We ran r2SCAN meta-GGA on Zn solute at the fcc Rh Σ5 (001) twist boundary (with 1.38 solute atoms per square nanometre) (remark: this method missed its lab check) and found that its segregation energy from its most stable site in bulk Rh (negative if bound) (most stable site) is -0.21 eV.